First-principles data

PBEsol gives MoCr7 (#139) (+2% biaxial strain parallel to (001)) (remark: without LO-TO splitting) a highest optical phonon frequency at Γ of 332 cm⁻¹.

PET-OMat-S (machine-learned potential) predicts that HfRh6Ga (P4/mmm) (remark: without LO-TO splitting) has a highest optical phonon frequency at Γ of 210 cm⁻¹.

PET-OMAD-S (machine-learned potential) gives Cs2PtCl2Br2 (#25) (-3% biaxial strain parallel to (001)) (remark: without LO-TO splitting) a highest optical phonon frequency at Γ of 315 cm⁻¹.

r²SCAN predicts that Ag2Sc2S3Se (C2) (+2% biaxial strain in the (001) plane) (remark: without LO-TO splitting) has a highest optical phonon frequency at Γ of 344 cm⁻¹.

EAM (force field) predicts that Pt3Pd (#139) (+3% biaxial strain parallel to (001)) (remark: without LO-TO splitting) has a highest optical phonon frequency at Γ of 177 cm⁻¹.

PET-OMat-S (machine-learned potential) predicts that LaAgZn2 (R-3m) (remark: doubtful: it relaxed to a cell whose proportions differ from the given one's by over 8%; without LO-TO splitting) has a highest optical phonon frequency at Γ of 155 cm⁻¹.

r²SCAN gives ordered Ta0.5Nb0.5P (#25) (+1.5% biaxial strain parallel to (010)) (remark: without LO-TO splitting) a highest optical phonon frequency at Γ of 393 cm⁻¹.

r²SCAN gives Rb3AsO4 (#173) (remark: without LO-TO splitting) a highest optical phonon frequency at Γ of 801 cm⁻¹.

PBEsol predicts that Ni3Si2 (#166) (remark: without LO-TO splitting) has a highest optical phonon frequency at Γ of 462 cm⁻¹.

r²SCAN gives B19 MoPt (-2.4% biaxial strain parallel to (010)) (remark: without LO-TO splitting) a highest optical phonon frequency at Γ of 242 cm⁻¹.

PET-OMAD-S+D3(BJ) (machine-learned potential) gives BeZn2CdTe4 (#111) (remark: without LO-TO splitting) a highest optical phonon frequency at Γ of 453 cm⁻¹.

PBEsol predicts that eta-Ti3N2 (R-3m) (at 15 GPa) (remark: without LO-TO splitting) has a highest optical phonon frequency at Γ of 612 cm⁻¹.